First-principles data

Task: estimate the r2SCAN+rVV10 result for Hf1 Se16 Tc1 Ti2 Zr4 in C2/m.
Answer: theoretical electronic band gap 0.00 eV

Q: What does r2SCAN+rVV10 give for Bi3 C8 Cs1 in P2_1/m?
A: The theoretical electronic band gap is 0.00 eV.

Q: What does HSE06+D3 give for Ca1 Cd2 Cl1 H1 Hg2 O5 in P6_3mc?
A: The theoretical electronic band gap is 2.17 eV.

Task: estimate the r2SCAN result for Cl1 P1 Zn2 in I-42d.
Answer: theoretical electronic band gap 2.40 eV

Q: What does HSE06 give for Zn2Sn2As3N in C2?
A: The theoretical electronic band gap is 0.28 eV.

Task: estimate the HSE06 result for Ge1 Li1 N4 V1 Zn1 in I-4.
Answer: theoretical electronic band gap 2.69 eV

Q: What does HSE06 give for Li3 P1 Se4 in Pmn2_1?
A: The theoretical electronic band gap is 2.89 eV.

Q: What does HSE06 give for O3 Si1 Yb1 in C2/c?
A: The theoretical electronic band gap is 1.63 eV.

Q: What does HSE06 give for Cd1 Ga2 Se4 in R3?
A: The theoretical electronic band gap is 2.36 eV.
When Cd1 Ga2 Se4 (I-4) is measured, the band gap is 2.43 eV (single crystal, photoelectric measurements).

Task: estimate the HSE06+D3 result for I1 In1 in Cmcm.
Answer: theoretical electronic band gap 1.30 eV

Task: estimate the HSE06 result for Cs2 Ge2 O3 in I2_13.
Answer: theoretical electronic band gap 2.40 eV

Task: estimate the r2SCAN0 result for Cr1 F32 Sr3 Y8 in P1.
Answer: theoretical electronic band gap 6.59 eV

Q: What does HSE06 give for Cs1 Nb3 O8 in Pmmn?
A: The theoretical electronic band gap is 4.15 eV.

Q: What does HSE06 give for Cu2 Se3 Si1 in Cc?
A: The theoretical electronic band gap is 1.57 eV.

Q: What does r2SCAN give for As1 O4 Ta1 in Pna2_1?
A: The theoretical electronic band gap is 3.47 eV.

Task: estimate the r2SCANh result for F6 Ta1 Tl1 in R-3.
Answer: theoretical electronic band gap 6.29 eV